Calculated properties

Ge5SSeTe3 (Cm, #8) (+2% isotropic strain within the (001) plane) was studied in PET-OMAD-S (machine-learned potential), where its energy relative to the unstrained cell equals 3.376 meV/atom and its mean in-plane stress, positive in tension equals 1.118 GPa.
In7P2As3Sb2 (R3m, #160) (under uniaxial strain of -2.25% in the [1-100] direction, other dimensions fixed) was studied in PET-OMat-S (machine-learned potential), where its energy relative to the unstrained cell equals 3.951 meV/atom and its uniaxial stress, positive in tension equals -1.844 GPa.
LiCuSc2Se4 (I-42m, #121) (strained +3.6% in shear between [100] and [001]) was studied in PBEsol, where its energy relative to the unstrained cell equals 1.084 meV/atom and its shear stress equals 0.397 GPa.
Ga3AlN4 (Amm2) (+1.5% uniaxial strain along [001]) was studied in r²SCAN, where its energy relative to the unstrained cell equals 1.337 meV/atom and its uniaxial stress, positive in tension equals 2.741 GPa.
rhombohedral barium metatitanate (R3m, #160) (uniaxial strain ε = +1.5% along [11-20]) was studied in PBEsol, where its energy relative to the unstrained cell equals 1.220 meV/atom and its uniaxial stress, positive in tension equals 2.458 GPa.
Ga3NAs2 (I-4m2) (+1.5% biaxial strain in the (001) plane, other dimensions held) was studied in MS-PBEl, where its energy relative to the unstrained cell equals 4.925 meV/atom and its mean in-plane stress, positive in tension equals 2.391 GPa.
ScIn2AlN4 (Cmmm, #65) (uniaxial strain ε = -3% along [001]) was studied in PBEsol, where its energy relative to the unstrained cell equals 11.16 meV/atom and its uniaxial stress, positive in tension equals -10.78 GPa.
Within LDA, wurtzite boron monophosphide (uniaxial strain ε = -0.8% along [0001]) is found to have an energy relative to the unstrained cell of 1.286 meV/atom and a uniaxial stress, positive in tension of -3.914 GPa.
MgHgSe2 (I-42d) (+1% uniaxial strain along [001]) was studied in r²SCAN, where its energy relative to the unstrained cell equals 0.232 meV/atom and its uniaxial stress, positive in tension equals 0.269 GPa.
Al3BN4 (P-43m, #215) (+0.5% isotropic strain within the (110) plane) was studied in MS0, where its energy relative to the unstrained cell equals 0.625 meV/atom and its mean in-plane stress, positive in tension equals 2.703 GPa.
Ca3SeC3 (Cmmm) (+1.5% uniaxial strain along [010]) was studied in PBEsol, where its energy relative to the unstrained cell equals 2.187 meV/atom and its uniaxial stress, positive in tension equals 2.323 GPa.
K2HfTeO6 (Fm-3m, #225) (uniaxial strain ε = -2.4% along [001]) was studied in PBEsol, where its energy relative to the unstrained cell equals 9.006 meV/atom and its uniaxial stress, positive in tension equals -9.718 GPa.
Within PET-OMAD-S (machine-learned potential), GaAl3SbAs3 (R3m, #160) (uniaxial strain ε = -2.4% along [1-100]) is found to have an energy relative to the unstrained cell of 3.775 meV/atom and a uniaxial stress, positive in tension of -2.067 GPa.
Within PET-OMat-S (machine-learned potential), Ge3Si (P3m1, #156) (+1% isotropic strain within the (0001) plane) is found to have an energy relative to the unstrained cell of 2.295 meV/atom and a mean in-plane stress, positive in tension of 1.579 GPa.
Within PET-MAD-S 1.6 (machine-learned potential), theta-aluminum(III) oxide (+1% isotropic strain within the (001) plane) is found to have an energy relative to the unstrained cell of 2.416 meV/atom and a mean in-plane stress, positive in tension of 4.056 GPa.
Hf2GeN4 (I-42d, #122) (uniaxial strain ε = +1.2% along [001]) was studied in BEEF-vdW, where its energy relative to the unstrained cell equals 1.148 meV/atom and its uniaxial stress, positive in tension equals 2.474 GPa.
HfZr2TiO8 (Pm, #6) (+3% (001) biaxial strain, out-of-plane dimension fixed) was studied in PBEsol, where its energy relative to the unstrained cell equals 28.03 meV/atom and its mean in-plane stress, positive in tension equals 7.090 GPa.
MnPd2In (Fm-3m) (+0.75% biaxial strain in the (001) plane) was studied in MACE-MPA-0 (machine-learned potential), where its energy relative to the unstrained cell equals -0.060 meV/atom and its mean in-plane stress, positive in tension equals -0.043 GPa.
Within PET-OMAD-S (machine-learned potential), ScGaN2 (P2/m) (+1.2% biaxial strain in the (100) plane) is found to have an energy relative to the unstrained cell of 3.876 meV/atom and a mean in-plane stress, positive in tension of 4.905 GPa.
Within r²SCAN, InGa2BSb4 (Pm, #6) (+3% isotropic strain within the (001) plane) is found to have an energy relative to the unstrained cell of 17.10 meV/atom and a mean in-plane stress, positive in tension of 3.161 GPa.
KCN (Pmmn) (+2.25% shear strain between [001] and [100]) was studied in PET-OMat-S+D3(BJ) (machine-learned potential), where its energy relative to the unstrained cell equals 0.291 meV/atom and its shear stress equals 0.144 GPa.
Within r2SCAN+SOC, ZnIn4N4S (R3m, #160) (+2% (0001) biaxial strain, out-of-plane dimension fixed) is found to have an energy relative to the unstrained cell of 11.81 meV/atom and a mean in-plane stress, positive in tension of 5.562 GPa.
Within CHGNet 0.3.0 (machine-learned potential), HfSi5C6 (R3, #146) (-3% isotropic strain within the (0001) plane) is found to have an energy relative to the unstrained cell of 19.83 meV/atom and a mean in-plane stress, positive in tension of -8.877 GPa.
YAgSeS (P3m1) (-0.5% biaxial strain in the (0001) plane) was studied in PBEsol, where its energy relative to the unstrained cell equals 0.394 meV/atom and its mean in-plane stress, positive in tension equals -0.535 GPa.